DFT results

compound  symmetry  case  method  average volume per atom [Å³ per atom]
cubic Sc4P3Bi  Pm-3m  -  SOGGA11  21.5
monoclinic C3H3BrN2O3  P2_1/m  +1% biaxial strain in the (100) plane  rVV10  11.8
monoclinic SrCa2Te3  C2/c  -  r2SCAN meta-GGA  34.3
tetragonal AgCuInGaSe4  I-4  +3% biaxial strain in the (100) plane  SOGGA  24.3